DFT results

Within r²SCAN with spin–orbit coupling, CoNbTi₄ (P4/mmm) is found to have a magnetic polarization J (spin only) of 0.05 T. Within r²SCAN+rVV10, NaCuThTe3 (Cmcm) is found to have an atomic volume of 30 Å^3/atom. Within DFT (r2SCAN), MgTi₂Zr (P4mm) is found to have an energy width ΔE of the hyperbolic window of 0.00 eV and a mean interband ε″ (800–2500 nm) of 46. CaMgOS (Pca21) was studied in DFT (r2SCAN), where its Mg NQCC (absolute value) equals 13.1 MHz, its frequency of the uppermost Mg NQR line equals 3.92 MHz, its main component V_zz of the EFG tensor at O equals 1.03 ×10²¹ V/m², its (V_xx − V_yy)/V_zz at the O site equals 0.70, its O NQCC (absolute value) equals 0.635 MHz and its frequency of the uppermost O NQR line equals 0.177 MHz.